Calculated properties

formula	case	method	remark	effective correlation energy U (charge +1) [eV]	effective correlation energy U (charge 0) [eV]
interstitial carbon near the interfaces of SiO₂ with the two polar faces of 4H-SiC (model 3)	0.6 Å into the amorphous SiO2 from interface 2, the C face, (000-1), of 4H-SiC against SiO2, bonded to 1 C + 1 O at charge +2, bonded to 1 C + 1 H + 2 Si at charge -2	r2SCAN	one site in one model; includes a wider rearrangement of the stack; the defect moves or rebonds away from this site; not converged with the cell's size; the same calculation in HSE06 missed its lab check	0.65	1.68